vdW-DF-C09 predicts that Sr replacing Mg in MgVO$_2$ (space group C2/m) (site fraction 1/8) (remark: doubtful: it includes the strain energy of another functional's geometry) has a substitution energy of 1.43 eV.
r2SCAN gives Zr$_2$CoPt (space group Pmc2$_1$) a volume per atom of 17.7 Å3/atom.
HSE06 gives FeCo2Pt (space group I-4m2) a theoretical VBM–CBM gap of 0.00 eV.
HSE06 predicts that H replacing O in scheelite-type ZrSiO$_4$ (site fraction 1/16) has a lattice constant a of 4.752 Å, a c of 10.46 Å, an average distance from the dopant site to its nearest neighbor of 1.509 Å and a ΔV/V (per-atom volumes) of 0.682 %.
PET-OMAD-S (machine-learned potential) gives a neutral Ge-site vacancy (next to 2 Ge, 2 Pd and 4 Pt) in Pt$_7$PdGe$_3$Si$_5$ (space group Pm) (supercell size: 32 atoms, reference: pure elements) a formation energy of 1.08 eV.
HSE06 predicts that neutral Ar at an interstitial site in FrRb$_2$Ag$_3$Sb$_2$ (space group R$\bar{3}$m) (32 atoms/cell) has a theoretical largest gap near E$_F$ of 1.520 eV and a theoretical ε(lowest unoccupied) − ε(highest occupied) of 1.520 eV.
PET-MAD-S 1.6 (machine-learned potential) gives ordered In$_2$Se$_{0.25}$S$_{0.75}$ (space group Cm) a formation energy per atom of -0.41 eV per atom.
r2SCAN gives Pb replacing Ga (next to 2 As and 2 Sb) in ordered GaAs$_{0.25}$Sb$_{0.75}$ (space group P$\bar{4}$m2) (site fraction 1/16) a lattice constant a of 4.304 Å, a c of 12.09 Å, an average of the 4 shortest interatomic distances from the doping site of 2.843 Å and a ΔV/V (per-atom volumes) of 2.719 %.
PBEsol+DMFT predicts that a neutral Al-on-Mn antisite in MnCu4ZnAl2 (space group P4/mmm) (32-atom cell) has a largest persistent d-electron local moment in the paramagnet of 3.151 μB and a largest instantaneous d-shell magnetic moment of 3.359 μB.
PBEsol predicts that CoCu$_2$(111) surface (space group Fm$\bar{3}$m) (t$_{film}$ = 15.6 Å) has a work function of 4.92 eV.
HSE12 gives the (001) surface of GaAlCl4 (space group P21/c) (4.7 Å film) a theoretical VBM–CBM gap of 5.72 eV.
HSE06 predicts that Sc$_5$Ru$_4$Rh(110) surface (space group P4/mmm) (t$_{film}$ = 9.0 Å) (remark: doubtful: it includes the strain energy of another functional's geometry) has a surface energy of 2.04 J m-2.
r2SCAN gives a (110) surface slab of Ca$_2$Pd$_2$In$_3$ (thickness: approx. 8 Å, indexing: ordered cell, substitution: Ba for outermost Ca) a work function of 2.24 eV.
r2SCAN+SOC gives Sc substituting for Nb in TaNb2C2 (space group R-3m) (1 in 14) a density of states within about 0.4 eV of the Fermi energy of 0.335 states/eV per atom.
PBEsol gives orthorhombic SmVO$_3$(001) surface (t$_{film}$ = 8.1 Å) a surface energy of 1.26 J m-2.
LDA predicts that V$_6$Pd$_3$NiAg$_2$ (space group C2/m) has a density of states within about 0.4 eV of the Fermi energy of 1.073 states/eV per atom.
rev-vdW-DF2 gives Pd5Sn (space group C2/m) (remark: doubtful: it includes the strain energy of another functional's geometry) a formation energy per atom of -0.23 eV per atom.
r2SCAN predicts that Li$_2$SiTeSe$_2$ (space group Cmc2$_1$) has a formation energy per atom of -0.89 eV per atom.
MACE-MPA-0 (machine-learned potential) predicts that Mo substituting for Ti in TiRu3RhAl3 (space group P4mm) (1 in 4) has a substitution energy of 1.79 eV.
rev-vdW-DF2 predicts that La$_2$RhAs$_2$(11$\bar{2}$0) surface (space group P6$_3$/mmc) (t$_{film}$ = 4.2 Å) has a theoretical VBM–CBM gap of 0.00 eV.
AM05 gives Ga substituting for Sn in Cd2SnSiO6 (space group R3) (1 in 4) a total magnetization of the cell of 0.999 μB and a largest local spin magnetic moment μ$_{spin}$ of 0.090 μB.
HSE06 gives Lu replacing Mg (4-fold site) in Mg$_3$BN$_3$ (space group P6$_3$/mmc) (site fraction 1/24) a theoretical largest gap near E$_F$ of 1.891 eV and a theoretical ε(lowest unoccupied) − ε(highest occupied) of 0.000 eV.
r2SCAN gives Rh$_3$Co$_7$ (space group Amm2) a formation energy per atom of 0.00 eV per atom.
WC predicts that ZrCu$_3$(0001) surface (space group P6$_3$/mmc) (t$_{film}$ = 8.4 Å) has a work function of 4.09 eV.